Computed values

[RPBE on rescaled rev-vdW-DF2 geometries] Al/Ni-terminated (110) face of NiAl with one antimony atom substituted at a top-layer aluminum site (remark: the same calculation in rev-vdW-DF2 missed its lab check on pure metals): ΔE_sub (Sb from SbH3(g) − 3/2 H2(g), Al to Al(s)) = -1.01 eV, E_segr from a like site at 4.2 Å depth to this site (negative if exothermic) = -2.09 eV
[RPBE on rescaled rev-vdW-DF2 geometries] Nb in place of one Si atom in the top plane of the Co/Si-terminated CoSi(100) surface (remark: the same calculation in rev-vdW-DF2 missed its lab check on pure metals; the clean slab may be magnetic): substitution energy E_sub (Nb on the Si site, elemental solid reference states) = 0.99 eV
[r²SCAN+rVV10 on rescaled rev-vdW-DF2 geometries] B in place of one Nb atom 4.6 Å below the Nb(110) surface (remark: the same calculation in rev-vdW-DF2 missed its lab check on pure metals): ΔE_sub (B from BH3(g) − 3/2 H2(g), Nb to Nb(s)) = 0.19 eV
[BEEF-vdW on rescaled rev-vdW-DF2 geometries] Sb substituting for one Si atom at a depth of 4.4 Å in Si-terminated C54 TiSi2(111), a < b < c setting (remark: the same calculation in rev-vdW-DF2 missed its lab check on pure metals; the clean surface is partly reconstructed): ΔE_sub (Sb from SbH3(g) − 3/2 H2(g), Si to Si(s)) = -0.01 eV